{"formula": "ScTa3Nb5", "sg": "Imm2", "xc": "DFT-PBEsol", "V/N [Å3/atom]": 18.0}
{"formula": "SrCa2Ir", "sg": "Cmcm", "xc": "hybrid DFT (HSE06)", "DOS within ~0.4 eV of E_F [states/eV per atom]": 0.437}
{"formula": "SrAl2H2", "case": "slab cut parallel to the (11-20) plane, about 14 Å thick, with chlorine in place of the outermost hydrogen", "xc": "DFT-PBEsol", "thickness between the outermost atoms [angstrom]": 14.88, "nearest-neighbour separation between a substitutional atom and the host film [angstrom]": 2.221}
{"formula": "chalcopyrite copper indium telluride", "case": "W substitutional on In, site fraction 1/8", "xc": "DFT (r2SCAN)", "lattice parameter a [angstrom]": 6.215, "unit cell dimension c [angstrom]": 12.42, "mean distance between the dopant and its 4 nearest neighbours [angstrom]": 2.639, "relative change in volume per atom [%]": -1.155}
{"formula": "HfGaAl", "sg": "P4/nmm", "case": "(100) surface, 5.8 Å film", "xc": "DFT-PBEsol", "remark": "doubtful", "DOS within ~0.2 eV of E_F [states/eV per atom]": 0.803}
{"formula": "rock-salt lead polonide", "case": "(001) face, 9.9 Å thin film", "xc": "hybrid DFT (HSE06)", "electron affinity χ [eV]": 3.82}
{"formula": "NbMoPtAl5", "sg": "Pmm2", "xc": "MS-B86bl", "calculated band gap E_g [eV]": 0.00}
{"formula": "PdNb2S6", "sg": "C2/m", "case": "neutral Pd self-interstitial, 27-atom host supercell, chemical potentials taken from the elemental phases", "xc": "PET-OMat-S (machine-learned potential)", "remark": "doubtful: it includes the strain energy of another functional's geometry", "energy of formation [eV]": -0.22}
{"formula": "TaWS4", "sg": "R3m", "xc": "mBEEF", "DOS within ~0.4 eV of E_F [states/eV per atom]": 0.338}
{"formula": "FePtNi2", "sg": "I-4m2", "xc": "DFT-PBEsol", "calculated band gap E_g [eV]": 0.00}
{"formula": "CaMgPt2Al2", "sg": "P-3m1", "case": "(10-10) face, 3.8 Å thin film", "xc": "DFT-PBEsol", "remark": "doubtful", "work function φ [eV]": 4.38}
{"formula": "Hf4CuZn", "sg": "P4/mcc", "case": "neutral Zn-on-Hf antisite, 24-atom cell", "xc": "BLYP", "DOS within ~0.4 eV of E_F [states/eV per atom]": 1.030}
{"formula": "Lu2S2Te", "sg": "Immm", "xc": "HISS", "calculated band gap E_g [eV]": 2.87}
{"formula": "Ga3Al2N2P3", "sg": "I-4m2", "xc": "DFT-PBEsol", "min. optical phonon freq. at Γ (imag. as negative) [cm-1]": 80.85}
{"formula": "HfRhCoIn", "sg": "I-4m2", "case": "Ni substitutional on Co, site fraction 1/8", "xc": "DFT (r2SCAN)", "DOS within ~0.4 eV of E_F [states/eV per atom]": 0.368, "DOS spin polarization near E_F [%]": 14.62, "cell spin magnetic moment [μB]": 0.377, "largest local spin magnetic moment μ_spin [μB]": 1.593}
{"formula": "Zr2GaN", "sg": "R3m", "xc": "hybrid DFT (HSE06)", "calculated band gap E_g [eV]": 0.00}
{"formula": "Np2Se5", "sg": "P4_2/nmc", "case": "neutral Se vacancy (4-fold site), 28 atoms/cell", "xc": "DFT (r2SCAN)", "remark": "doubtful", "cell spin magnetic moment [μB]": 28}
{"formula": "Mn2ZnC", "sg": "P6_3/mmc", "case": "neutral Mn vacancy, 32 atoms/cell", "xc": "DFT-PBEsol", "DOS within ~0.4 eV of E_F [states/eV per atom]": 0.680, "DOS spin polarization near E_F [%]": 7.57, "cell spin magnetic moment [μB]": 22.6, "largest local spin magnetic moment μ_spin [μB]": 2.084}
{"formula": "MgPbS2", "sg": "C2/m", "case": "(100) face, 5.6 Å thin film", "xc": "hybrid DFT (HSE06)", "calculated lowest direct band-gap energy E_dir [eV]": 2.932}
{"formula": "Ag2Cu5Al5", "sg": "P3m1", "case": "Ga substitutional on Al (site 4 of 5), 5% Ga substitution", "xc": "DFT (r2SCAN)", "DOS within ~0.4 eV of E_F [states/eV per atom]": 0.304}
{"formula": "HfTiSe3Te", "sg": "P2_1/m", "case": "In substitutional on Ti, site fraction 1/4", "xc": "HSE06+D3(BJ)", "remark": "doubtful: it includes the strain energy of another functional's geometry", "substitution energy E_sub [eV]": 2.77}
{"formula": "Sc2In3", "sg": "P4/m", "case": "neutral In vacancy (next to 4 In and 8 Sc), 30-atom cell", "xc": "r2SCAN+SOC", "DOS within ~0.4 eV of E_F [states/eV per atom]": 0.699}
{"formula": "Pd2Ge", "sg": "I4/mmm", "case": "(101) face, 13.3 Å thin film", "xc": "r2SCAN+rVV10", "work function φ [eV]": 4.57}
{"formula": "GeO", "sg": "Pmn21", "case": "sheet, 2 layers", "xc": "r2SCAN+rVV10", "ionization potential (IP) [eV]": 5.46}
{"formula": "Hf4Ru3Ir", "case": "slab cut parallel to the (100) plane, ~11 Å slab cut parallel to {110} of the cubic parent structure, with Pt occupying the outermost Ru sites", "xc": "DFT-PBEsol", "work function φ [eV]": 4.05}
{"formula": "In3AlP3As", "sg": "Cm", "case": "neutral In vacancy (site 2 of 2), 32-atom host supercell, chemical potentials taken from the elemental phases", "xc": "r2SCAN+D3(BJ)-ATM", "remark": "doubtful: it includes the strain energy of another functional's geometry", "energy of formation [eV]": 3.79}
{"formula": "Ti2Co2Cu", "sg": "P4/mbm", "case": "(101) surface, 10.5 Å film", "xc": "DFT-PBEsol", "DOS within ~0.2 eV of E_F [states/eV per atom]": 0.762}
{"formula": "LaYCu2Si2", "sg": "P-3m1", "xc": "DFT-PBEsol", "elastic tensor component C33 [GPa]": 111.9, "elastic tensor component C44 [GPa]": 64.48, "polycrystalline Poisson's ratio ν (Hill average)": 0.249, "longitudinal sound velocity v_l (polycrystalline) [km/s]": 5.439, "transverse wave speed c_T in a polycrystalline solid [km/s]": 3.144, "Debye characteristic temperature from elastic data [K]": 387.6}
{"formula": "Mg2CdHgSe4", "sg": "Cm", "case": "(010) face, 10.7 Å thin film", "xc": "DFT (LDA)", "calculated band gap E_g [eV]": 1.44}
{"formula": "La5LuO9", "sg": "P3m1", "case": "neutral O vacancy (site 8 of 9), 45-atom cell, from the pure elements", "xc": "hybrid DFT (HSE06)", "remark": "doubtful: it includes the strain energy of another functional's geometry", "energy of formation [eV]": 6.84}
{"formula": "ordered Cd0.8Zn0.2O", "sg": "R3m", "xc": "DFT-PBEsol", "enthalpy of formation [eV per atom]": -1.06}
{"formula": "Co3Cu3Ni2", "sg": "P2/m", "xc": "SCAN+rVV10", "remark": "doubtful: it includes the strain energy of another functional's geometry", "enthalpy of formation [eV per atom]": 0.07}